Computed values

compound & case & method & remark & r$_{max}$(Si–H), adsorbate-internal bonds [Å] \\
\hline
SiH$_{3}$N(CH$_{3}$)$_{2}$ adsorbate on the CoSi(100) slab with mixed Co–Si termination and a pre-existing adlayer of 3.4 N(CH$_{3}$)$_{2}$ units per nm² & slab area 1.17 × 10⁻¹⁴ cm² per cell & rev-vdW-DF2 & the layer rearranges into a higher form than its reference, and a lower one may exist; it may split as it lands & 1.80 \\
SiH3N(CH3)2 adsorbed on Ni/Si-terminated NiSi(111) precovered with 0.6 iPr-dad per nm² & 1.54 nm² cell, iPr-dad: 1,4-diisopropyl-1,4-diazabutadiene & rev-vdW-DF2 & an adsorbed state may be short-lived & 1.80 \\